[DFT (r2SCAN)] Pr2WN4 (Fddd): bulk modulus = 126 GPa
[DFT (r2SCAN)] Ta₆MnAl₆ (R3̄m): bulk modulus = 173 GPa